DFT results

- amorphous InGaZnO<sub>4</sub> quenched at 270 K/ps, In atom (with a share of the trapped electrons; neighbours O at 2.08, 2.10 and 2.23 Å; nearest metal Zn at 2.66 Å; 1.57 Å from the defect) at an O vacancy with one H 3.5 Å away (charge -1; as H on metal; the missing O was bonded to 1 In and 3 Zn; the metals nearest to the vacant site are In at 1.6 Å, In at 1.8 Å, Zn at 2.0 Å, Zn at 3.6 Å and In at 3.9 Å): r2SCAN (remark: not checked against measurements; a learned potential made the glass; metals trap two of the electrons, and in HSE06 such forms are almost never as stable as charge +1; includes a lasting rearrangement of the glass; without the cell's charged background, about 0.2 eV higher per unit of positive charge; with the core hole its sign may differ) initial-state In 1s binding-energy shift (relative to its element's mean in the defect-free film) 0.93 eV, initial-state In 1s binding-energy shift (relative to the same atom without the defect) 0.83 eV
- 2H polytype of MoS<sub>2</sub> (P63/mmc) with zirconium replacing 12.5% of the molybdenum (2.3×10²¹ dopant atoms per cm³), bulk layered crystal, periodic array of neutral dopants, at the undoped r2SCAN+rVV10 lattice, no spin-orbit coupling: r2SCAN on r2SCAN+rVV10 geometries (remark: not checked against measurements) Fermi level below the valence band edge (undoped host with as many holes in jellium) 0.872 eV
- α-cristobalite SiO2(101) with 4.9 single silanols per nm², C atom (in C7H9O3Ru; bonded to 3 H and C) of the adsorbed product of the step O-Ru(EtCp)* + O3 → O-Ru(EtCpO3)* (earlier: Ru(EtCp)(dmpd) binds at O-H and loses dmpd as Hdmpd; dmpd = 2,4-dimethylpentadienyl), coverage 0.61 per nm²: HSE06 ΔSCF on r2SCAN+rVV10 geometries (remark: its lab check passed, but had no case like this; the product may have lower forms) core-level C 1s binding energy (from the vacuum level of the adsorbate-free surface, calibrated to one measured line) 289.94 eV
- Ge, (P<sub>Ge</sub>–V<sub>Ge</sub>) defect complex, in its lowest form at each charge: r2SCAN (remark: the spin is unsure) relaxation volume (charge -1, Fermi level at the valence band top) -20.1 Å³, relaxation volume (charge -1, Fermi level at the conduction band bottom) -27.6 Å³, slope of the formation energy with tensile biaxial strain in the (001) plane (charge -1, Fermi level at the valence band top) 117 meV/%, slope of the formation energy with tensile strain under uniaxial stress along [110] (charge -1, Fermi level at the valence band top, minimum over orientations) 17 meV/%, slope of the formation energy with tensile strain under uniaxial stress along [110] (charge -1, Fermi level at the valence band top, maximum over orientations) 98 meV/%
- Ni adatom on single-layer 1T-PtS<sub>2</sub>: transition-state theory on rev-vdW-DF2 with r2SCAN+rVV10's prefactor (remark: the same calculation in r2SCAN+rVV10 missed its lab check on barriers) rate per path of hopping in the easiest direction (25 °C) 3.2e+07 s⁻¹, rate per path of hopping in the easiest direction (100 °C) 3.3e+08 s⁻¹, rate per path of hopping in the easiest direction (250 °C) 4.6e+09 s⁻¹, rate per path of hopping in the easiest direction (400 °C) 2e+10 s⁻¹
- a shorted capacitor of polar (Pca21) ZrO2 (111) between Co(0001) electrodes, 6 cation planes thick, hcp Co strained to fit the film, abrupt single-domain model, polarization counted from cubic fluorite: PBEsol with a finer k-mesh on r2SCAN+rVV10 geometries (remark: the same calculation in r2SCAN+rVV10 missed its lab check; an electrode reconstructed; includes any change in the interface's bonding) change in the electron barrier on polarization switching (pointing away from the electrode minus toward it) -0.03 eV
- Ru(10-10) with adsorbed HBr and no other surface species or termination layer, coverage 1.09 per nm², intact: RPBE (remark: at best metastable, as a reacted form is lower in r2SCAN+rVV10) shortest bond from adsorbate Br to surface Ru 2.80 Å
- anatase TiO<sub>2</sub>, V<sub>Ti</sub>, net spin 1 μB at charge -3 and 0 μB at charge -4: HSE06 + one-dimensional multiphonon theory (remark: one charge is never the lowest (negative U); the host also self-traps holes; from an extrapolated curve; near or past the s-wave limit, so it only shows fast capture; such values missed their lab check badly, and real capture can be far faster) direct multiphonon capture cross-section at 300 K (hole capture at charge -4) 1.8e-13 cm², direct multiphonon capture cross-section at 150 K (hole capture at charge -4) 3.8e-13 cm², direct multiphonon capture cross-section at 450 K (hole capture at charge -4) 1.1e-13 cm², direct multiphonon capture coefficient at 300 K (hole capture at charge -4) 1.7e-06 cm³/s, activation energy of the capture cross-section near 300 K (hole capture at charge -4) -0.03 eV